Calculated properties

CrSO4·3H2O in Cc was studied in r²SCAN+U and HSE06, where its stiffness coefficient c11 equals 53.2 GPa, its stiffness coefficient c12 equals 27.3 GPa, its stiffness coefficient c13 equals 31.3 GPa, its stiffness coefficient c22 equals 60.2 GPa, its stiffness coefficient c23 equals 28.5 GPa and its stiffness coefficient c33 equals 107 GPa. Within r²SCAN+rVV10 and HSE06, KGdGeS4 in P2_1 is found to have a stiffness coefficient c11 of 77.6 GPa, a stiffness coefficient c12 of 15.2 GPa, a stiffness coefficient c13 of 13.6 GPa, a stiffness coefficient c22 of 70.6 GPa, a stiffness coefficient c23 of 10.4 GPa and a stiffness coefficient c33 of 42.6 GPa. Mn(BH4)2 in P-4n2 was studied in r²SCAN and HSE06, where its stiffness coefficient c11 equals 36.2 GPa, its stiffness coefficient c12 equals 28.5 GPa, its stiffness coefficient c13 equals 26.6 GPa, its stiffness coefficient c33 equals 47.4 GPa, its stiffness coefficient c44 equals 10.6 GPa and its stiffness coefficient c66 equals 22.0 GPa. monoclinic Nb12WO33 was studied in r2SCAN, where its stiffness coefficient c11 equals 295 GPa, its stiffness coefficient c12 equals 128 GPa, its stiffness coefficient c13 equals 81.0 GPa, its stiffness coefficient c22 equals 295 GPa, its stiffness coefficient c23 equals 111 GPa and its stiffness coefficient c33 equals 305 GPa. Ag2CdGeTe2Se2 in C2 was studied in r²SCAN+rVV10 and r²SCAN, where its stiffness coefficient c46 equals -1.0 GPa. Within r2SCAN, ZrCoBi in F-43m is found to have a stiffness coefficient c11 of 260 GPa, a stiffness coefficient c12 of 66.3 GPa and a stiffness coefficient c44 of 56.3 GPa. Within r2SCAN, YCuSc4S8 in R3m is found to have a stiffness coefficient c11 of 114 GPa, a stiffness coefficient c12 of 54.9 GPa, a stiffness coefficient c13 of 53.1 GPa, a stiffness coefficient c33 of 127 GPa, a stiffness coefficient c44 of 23.9 GPa and a stiffness coefficient c14 of 5.5 GPa. CuScAs2O7 in C2 was studied in r2SCAN, where its stiffness coefficient c11 equals 162 GPa, its stiffness coefficient c12 equals 70.4 GPa, its stiffness coefficient c13 equals 87.1 GPa, its stiffness coefficient c22 equals 161 GPa, its stiffness coefficient c23 equals 111 GPa and its stiffness coefficient c33 equals 194 GPa. BaBeSiO4 in Cm was studied in r2SCAN, where its stiffness coefficient c11 equals 171 GPa, its stiffness coefficient c12 equals 56.8 GPa, its stiffness coefficient c13 equals 33.7 GPa, its stiffness coefficient c22 equals 255 GPa, its stiffness coefficient c23 equals 60.4 GPa and its stiffness coefficient c33 equals 176 GPa. Zn2TeSe in R3m was studied in r²SCAN+rVV10 and r²SCAN, where its stiffness coefficient c11 equals 101 GPa, its stiffness coefficient c12 equals 39.7 GPa, its stiffness coefficient c13 equals 34.4 GPa, its stiffness coefficient c33 equals 109 GPa, its stiffness coefficient c44 equals 23.4 GPa and its stiffness coefficient c14 equals -9.5 GPa. Within r²SCAN+rVV10 and r²SCAN, Ag2SnSiTe4 in Fmm2 is found to have a stiffness coefficient c44 of 11.4 GPa, a stiffness coefficient c55 of 10.0 GPa and a stiffness coefficient c66 of 9.7 GPa. Within r²SCAN+rVV10 and r²SCAN, Ag2BeSiTe4 in I-4 is found to have a stiffness coefficient c16 of -0.2 GPa.